{"formula": "PdYSi", "sg": "#62", "xc": "r2SCAN", "mean atomic volume [Å3/atom]": 18.8}
{"formula": "rocksalt magnesium selenide", "xc": "r²SCAN, on the structure from r²SCANh", "electronic contribution to the dielectric constant (r2SCAN)": 5.76, "expt.": "electronic permittivity = 5.9 (rock salt)"}
{"formula": "Ni2YO4", "sg": "#88", "xc": "r2SCAN", "D_calc [g/cm^3]": 6.12, "formation energy with respect to competing phases [meV per atom]": 18, "cohesive energy [eV/atom]": 5.66, "total DOS at the Fermi energy [per eV per atom]": 0.12}
{"formula": "GdSbO4", "sg": "#88", "xc": "r2SCAN", "D_calc [g/cm^3]": 7.30, "formation energy with respect to competing phases [meV per atom]": 53, "cohesive energy [eV/atom]": 5.51}
{"formula": "KMnO2", "sg": "Pmn21", "xc": "PBE0", "formation enthalpy [eV/atom]": -1.81}
{"formula": "AlZnF5", "sg": "#71", "xc": "r²SCAN0", "computed energy gap [eV]": 9.33}
{"formula": "thallium cadmium triiodide (TlCdI3)", "sg": "#161", "xc": "HSE06 under pressure (with r²SCAN+rVV10's cells and pressures)", "HSE06 band gap volume deformation potential [eV]": -2.75, "change in the lowest direct HSE06 energy gap per unit volumetric strain [eV]": -2.41}
{"formula": "SnHfBa2O6", "sg": "#225", "xc": "HSE06", "computed direct band gap [eV]": 5.91, "computed Eg^SOC [eV]": 5.91, "D_calc [g/cm^3]": 7.78, "formation energy with respect to competing phases [meV per atom]": -8}
{"formula": "AuRbSe2", "sg": "#12", "xc": "HSE06", "net magnetic moment μ [Bohr magnetons per atom]": 0.00}
{"formula": "CN2S2Cl2", "sg": "#42", "xc": "r²SCAN+D4", "formation enthalpy [eV/atom]": 0.12}
{"formula": "sodium manganese(III) oxide (NaMnO2)", "sg": "#141", "xc": "r2SCAN", "D_calc [g/cm^3]": 4.32, "formation energy with respect to competing phases [meV per atom]": 38, "cohesive energy [eV/atom]": 4.53, "expt.": "NaMnO2 (β, Pmmn): density = 4.2 g/cm³"}
{"formula": "ZnTi6Ge", "sg": "#225", "xc": "r2SCAN", "mean atomic volume [Å3/atom]": 16.0}
{"formula": "zincblende zinc telluride", "xc": "PBE", "net magnetic moment μ [Bohr magnetons per atom]": 0.00}
{"formula": "AlNiMn2", "sg": "#99", "xc": "r²SCAN+rVV10", "mean atomic volume [Å3/atom]": 12.9}
{"formula": "Ag6GdNaO8", "sg": "#200", "xc": "r2SCAN", "D_calc [g/cm^3]": 7.37, "formation energy with respect to competing phases [meV per atom]": 18, "cohesive energy [eV/atom]": 3.70, "total DOS at the Fermi energy [per eV per atom]": 0.38}
{"formula": "RbFeIO6", "sg": "C2", "xc": "r²SCAN+U", "formation enthalpy [eV/atom]": -1.03}